Calculated properties

When Na2Tl2B10O17 in C2/c is calculated with DFT-r2SCAN, the calculated energy band gap is 4.7 eV.
We ran DFT-HSE06 on NiMgCl4 in Imma and found that its calculated energy band gap is 4.4 eV.
When Ni6Pd5Pt in Immm is calculated with DFT-r2SCAN, the Pt atomic magnetic moment μ(Pt) is 0.44 μB.
When Nb4TaSb4 in I4/m is calculated with DFT-r2SCAN, the shear modulus μ is 56.4 GPa, the elastic modulus is 143 GPa, the Poisson ratio is 0.27, the density ρ is 8.98 g/cm3, the modulus of hydrostatic compression is 102 GPa and the universal anisotropy index (5G_V/GR + KV/KR − 6) is 1.4.
When Ir2YLaP2O2 in P4mm is calculated with DFT-r2SCAN, the bulk modulus B is 128 GPa.
We ran DFT-r2SCAN on IrNiLa2 in P21/m and found that its C11 is 84.5 GPa, its C12 is 64.8 GPa, its C13 is 49.6 GPa, its C22 is 105 GPa, its C23 is 67.9 GPa and its C33 is 106 GPa.
We ran DFT-HSE06 on CaSrS6 in C2 and found that its calculated minimum direct band gap is 2.04 eV and its calculated fundamental gap including spin–orbit effects is 2.04 eV.
When Pt5RhTi2 in Pbam is calculated with DFT-r2SCAN, the electronic density of states N(EF) with SO coupling is 0.47 per eV per atom and the cohesive energy per atom with spin-orbit coupling (SOC) is 5.94 eV/atom.